Calculations on the (001) surface of MgGeO3 (space group C2/m) (11.8 Å film) with LDA (remark: doubtful: it includes the strain energy of another functional's geometry) yield a surface energy σ of 1.1 J/m2.